Calculated properties

* monoclinic HfO₂ (P2₁/c), tantalum atom occupying a hafnium lattice site, charge state +1: r2SCAN minimum tantalum–oxygen separation r_min 1.95 angstrom, Ta–O stretching force constant for the nearest O atom 11.2 eV/Å², 2nd shortest Ta-O interatomic distance around Ta 1.97 angstrom, k_stretch(Ta–O) for the 2nd closest O atom to Ta 8.5 eV/Å², 3rd shortest Ta–O interatomic distance 2.06 angstrom, spring constant for stretching between tantalum and the 3rd closest oxygen atom 5.3 eV/Å²
* aluminum- and silicon-doped Pca2_1 ZrO₂ with the two dopants on 12.5% and 6.25% of the cation sites respectively and 3.12% of the O sites vacant for charge compensation, stress-free, one Zr₂₆Al₄Si₂O₆₂ SQS, monodomain, 1 = long axis, 3 = polarization direction with fluorite as the nonpolar reference: PBEsol (remark: not checked against measurements; the polar phase is strongly distorted) e33 piezoelectric coefficient -1.29 C m⁻², e31 piezoelectric coefficient -0.43 C m⁻², e32 piezoelectric coefficient -1.70 C m⁻², e15 piezoelectric coefficient -0.38 C m⁻², e24 piezoelectric coefficient 0.55 C m⁻²
* AlH + SH dissociation channel of the isolated AlH(SH) molecule: CCSD(T)//ωB97X-D3(BJ) (remark: not checked against measurements) bond dissociation energy (BDE) at 0 K 2.59 eV
* elementary step *AlH(N(CH₃)₃) → *Al(N(CH₃)₃) + *H on the Al/Co termination of CoAl(110): rev-vdW-DF2 (remark: this method missed its lab check) energy barrier for the surface reaction from the adsorbed initial state 0.03 eV